formula & symmetry & system & theory & remark & equilibrium activation energy of diffusion by Si vacancies, from its most stable site (Nb-rich) [eV] & equilibrium activation energy of diffusion by Si vacancies, from its most stable site (Si-rich) [eV] \\
\hline
NbSi2 & P6222 & dissolved Ni, rich limits set by the pure elements or spontaneous vacancies, ignoring other compounds & r²SCAN & this method missed its lab check & 2.36 & 3.31 \\